AlPtSn [F-43m] was studied in r2SCAN+rVV10, where its mean atomic volume equals 19.4 Å³/atom.
Within r2SCAN, the (131) surface of HfGeO4 [Cmmm] is found to have a surface energy of 1.09 J m-2.